First-principles data

We ran HISS on ReMo$_{2}$SSe$_{5}$ in #8 and found that its calculated band gap is 0.0 eV.